r²SCAN gives monoclinic Li$_4$MgGe$_2$S$_7$ (#9) an avg. Bader charge (Li) of 0.89 e, an avg. Bader charge (Mg) of 1.68 e, an avg. Bader charge (Ge) of 1.47 e and an avg. Bader charge (S) of -1.17 e.
r²SCAN predicts that Remeika phase Nd$_3$Ir$_4$Sn$_{13}$ (#223) has a formation energy per atom of -0.52 eV atom⁻¹.
r²SCAN predicts that Sc4GaCBi (Cmcm) has a ρλ product along the least favorable axis of 222 ×10⁻¹⁶ Ω m².
r2SCAN+U+rVV10 predicts that monoclinic rubidium bismuth copper chloride (RbBiCuCl$_6$) (#5) has a mean energy of the filled copper 3d states measured from the valence band edge of -3.48 eV, a 3p orbital population per Cl atom (occupied states) of 5.5 and a mean energy of the filled chlorine 3p states measured from the valence band edge of -1.73 eV.